We ran rev-vdW-DF2 on MoO₂I₂* → MoO₂I* + I* on Mo(321) already carrying 5.4 × 10¹⁴ Al adatoms/cm² (cell cross-section 1.11 nm^2) (remark: this method missed its lab check on clean surfaces' barriers) and found that its Ea,app (from the gas-phase reactant) is -5.61 eV and its TS energy shift, covered minus clean surface, gas-referenced is 1.27 eV.
When the reaction (CH3)2NNH2* → N(CH3)2* + NH2* on Ru(0001) precovered with 2.9 tmm per nm² (1.02 nm² cell, tmm: trimethylenemethane) is calculated with r2SCAN+rVV10//rev-vdW-DF2 (remark: the same calculation in rev-vdW-DF2 missed its lab check on clean surfaces' barriers; any barrier to entering the layer is left out), the Ea,app (from the gas-phase reactant) is -0.29 eV.
We ran r2SCAN+rVV10//rev-vdW-DF2 on the reaction Rh(C2H4)2(acac)* → Rh(C2H4)2* + acac* on Rh(211) precovered with 7.9 O per nm² (1.78 nm² cell, acac: acetylacetonate) (remark: the same calculation in rev-vdW-DF2 missed its lab check on clean surfaces' barriers; the barrier may be too high, as the path starts above the reactants' lowest state; the saddle has no imaginary mode on a rigid slab; the layer rearranges into a higher form than its reference, and a lower one may exist; any barrier to entering the layer is left out; DFT didn't follow the whole path; the slab's lower magnetic state isn't used) and found that its Ea,app (from the gas-phase reactant) is -0.67 eV.